{"compound": "MoSeTe", "system": "free-standing 2D crystal, biaxially strained in plane by +1%", "method": "PBE", "remark": "doubtful", "ionization potential [eV]": 5.5}
{"compound": "ZrNCl (zirconium nitride chloride)", "system": "free-standing 2D crystal, biaxially strained in plane by -1.2%", "method": "r2SCAN", "ionization potential [eV]": 6.6}
{"compound": "SnSe₂ (tin diselenide)", "system": "free-standing 2D crystal, cell parameters taken from SnS₂", "method": "HSE03", "ionization potential [eV]": 6.0}
{"compound": "Sn₅S₉Se", "system": "free-standing 2D crystal", "method": "HSE06@PBE", "remark": "doubtful", "ionization potential [eV]": 6.9}
{"compound": "LiBiCl4", "system": "sheet, -0.75% biaxial strain in its plane", "method": "HSE06@PBE", "ionization potential [eV]": 8.2}
{"compound": "BiSbS₃", "system": "free-standing 2D crystal", "method": "HSE06@PBE", "ionization potential [eV]": 6.3}
{"compound": "HfSe2", "system": "sheet, +1% biaxial strain in its plane", "method": "PBE+SOC", "ionization potential [eV]": 5.3}
{"compound": "BiSbI₆", "system": "free-standing 2D crystal", "method": "r2SCAN", "ionization potential [eV]": 6.5}
{"compound": "ZrSeTe", "system": "free-standing 2D crystal", "method": "HSE06", "remark": "doubtful", "ionization potential [eV]": 6.1}
{"compound": "SnSSe", "system": "free-standing 2D crystal, biaxially strained in plane by +4.8%", "method": "SCAN", "remark": "doubtful", "ionization potential [eV]": 6.8}
{"compound": "SnSb₂Te₄", "system": "free-standing 2D crystal", "method": "vdW-DF", "ionization potential [eV]": 5.2}
{"compound": "InBCO", "system": "free-standing 2D crystal", "method": "PW91", "remark": "doubtful", "ionization potential [eV]": 7.4}
{"compound": "BiSb₃Se₃Te₃", "system": "free-standing 2D crystal, in-plane uniaxial ε = +1%, ⊥ shortest lattice translation", "method": "HSE06@PBE", "remark": "doubtful", "ionization potential [eV]": 5.7}
{"compound": "SnGeO₂", "system": "free-standing 2D crystal", "method": "MS2", "ionization potential [eV]": 5.8}
{"compound": "BiSb₃Se₆", "system": "free-standing 2D crystal", "method": "r²SCAN+rVV10", "ionization potential [eV]": 5.8}
{"compound": "PbSnI₆", "system": "free-standing 2D crystal", "method": "LDA", "ionization potential [eV]": 6.3}
{"compound": "CdSe", "system": "sheet", "method": "HSE03", "ionization potential [eV]": 5.4}
{"compound": "Zn₂PBr", "system": "free-standing 2D crystal", "method": "r²SCAN+D3(BJ)", "remark": "doubtful", "ionization potential [eV]": 4.4}
{"compound": "HfSn2S5Se", "system": "sheet, -1.5% biaxial strain in its plane", "method": "optB88-vdW", "remark": "doubtful", "ionization potential [eV]": 6.7}
{"compound": "WMoO6", "system": "sheet", "method": "LDA+U", "remark": "doubtful", "ionization potential [eV]": 8.3}
{"compound": "ZnSn5O6", "system": "sheet", "method": "PBE", "remark": "doubtful", "ionization potential [eV]": 4.7}
{"compound": "BiSbSe₃", "system": "free-standing 2D crystal, biaxially strained in plane by +2.4%", "method": "PBE", "ionization potential [eV]": 5.8}
{"compound": "ZnBi2Te4", "system": "sheet, +3.6% biaxial strain in its plane", "method": "LDA", "ionization potential [eV]": 5.4}
{"compound": "CaH4MgO4", "system": "sheet", "method": "HSE03", "ionization potential [eV]": 5.8}